{"compound": "manganese vanadium boride MnVB6", "space_group": "Cm, monoclinic", "method": "mTASK", "net moment [μB/atom]": 0.19}
{"compound": "Mn2FeGe3", "space_group": "Cmmm", "method": "DFT-LDA", "net moment [μB/atom]": 0.86}
{"compound": "TaFe intermetallic", "space_group": "Pm-3m, cubic", "method": "HISS", "net moment [μB/atom]": 0.47}
{"compound": "iron germanide Fe5Ge", "space_group": "P-3m1, trigonal", "system": "(11-20) facet, t_film = 6.0 Å", "method": "SOGGA", "net moment [μB/atom]": 1.92}
{"compound": "NpNaCO5", "space_group": "Pmn21, orthorhombic", "method": "BEEF-vdW", "net moment [μB/atom]": 0.25}
{"compound": "Pu2Pt2In", "space_group": "P4/mbm", "system": "(100) surface, 3.8 Å film", "method": "r²SCAN+SOC", "remark": "not the ground state", "net moment [μB/atom]": 2.16}
{"compound": "FeCo3Pd2 intermetallic", "space_group": "P-3m1, trigonal", "system": "(10-10) facet, t_film = 9.0 Å", "method": "hybrid DFT (HSE06)", "net moment [μB/atom]": 1.65}
{"compound": "Ta3Nb4Mn intermetallic", "space_group": "P4/mmm, tetragonal", "system": "(1 1 0) facet, t_film = 6.8 Å", "method": "HISS", "remark": "doubtful: the cells may be in different spin or electronic states, so their differences needn't come from the stated change", "net moment [μB/atom]": 0.28}
{"compound": "Sr4Mg3Ag intermetallic", "system": "(110) slab, thickness: approx. 11 Å, indexing: ordered cell, substitution: Eu for outermost Sr", "method": "DFT (r2SCAN)", "net moment [μB/atom]": 1.03}
{"compound": "Sr2CoTcO6", "space_group": "I4/m", "method": "DFT (r2SCAN)", "remark": "not the ground state", "net moment [μB/atom]": 0.20}
{"compound": "titanium tantalum vanadium oxide Ti2TaVO8", "space_group": "Imm2, orthorhombic", "method": "DFT (PBEsol)", "net moment [μB/atom]": 0.17}
{"compound": "RbNdS2", "space_group": "R-3m", "method": "EV93", "net moment [μB/atom]": 0.75}
{"compound": "Fe4Ni5 intermetallic", "space_group": "I4/mmm, tetragonal", "system": "(1 0 0) facet, t_film = 3.8 Å", "method": "HISS", "net moment [μB/atom]": 1.89}
{"compound": "barium yttrium cobalt phosphide BaYCo4P4", "space_group": "P4/mmm, tetragonal", "system": "(1 0 1) facet, t_film = 3.5 Å", "method": "DFT (PBEsol)", "remark": "doubtful", "net moment [μB/atom]": 0.25}
{"compound": "Fe5CoNi4 intermetallic", "space_group": "P4/mmm, tetragonal", "system": "(1 1 0) facet, t_film = 3.5 Å", "method": "DFT (PBEsol)", "net moment [μB/atom]": 1.92}
{"compound": "Pt6Ni5Al intermetallic", "space_group": "C2/m, monoclinic", "system": "(1 0 0) facet, t_film = 12.9 Å", "method": "BEEF-vdW", "net moment [μB/atom]": 0.35}